Calculated properties

crystal	system	method	remark	solution energy relative to corundum and monoclinic ZrO2 [eV per Al]
free-standing (111) slab of polar orthorhombic (Pca21) ZrO2 with 6 cation layers	polarization along c, 1×2 surface cell, positive and negative polar surfaces bearing 2 OH⁻ and 2 H⁺ respectively, Al-doped (2 on Zr sites, with 1 O vacancy, per 92 Å² cell), dopants in the surface cation layer on the positive side	LDA on r2SCAN+rVV10 geometries	not checked against measurements; includes a lasting rearrangement of the host	0.455